DFT results

clean anatase TiO₂(101), surface Ti atom (bonded to 5 O, and to F of the adsorbate; 0.6 Å below the adsorbate-free surface's top heavy atom) beside reacted SiF4 (split into F3Si (on O and Ti) and F (on Ti)), coverage 0.86 per nm² by r2SCAN on r2SCAN+rVV10 geometries (remark: other products may be lower; less sure, as electrons probably drifted into a level that the hole pulls down) -> Bader charge on Ti in the core-hole state, including the charge of the hole 2.17 e